Computed values

cubic ZrSiO$_4$ [F$\bar{4}$3m, cubic] / r²SCAN / calculated direct band gap: 5.438 eV
trigonal Hf$_2$Zr$_4$CB$_5$ [P3m1, trigonal] / SevenNet-0 (machine-learned potential) / B$_0$: 164 GPa